DFT results

PBEsol ΔSCF on r2SCAN+rVV10 geometries predicts that a surface Ge atom (bonded to 3 Ge; 0.7 Å below the surface's top heavy atom; one of 3 alike) of bare Ge(111), with adatoms and rest atoms (2×2) (remark: the real surface's full reconstruction is left out; a 3p hole stands in for the 3d one) has a core-level Ge 3d5/2 binding energy (from the vacuum level, calibrated to one measured line) of 33.17 eV and a core-level Ge 3d5/2 binding-energy shift (relative to the substrate's own line) of -0.69 eV.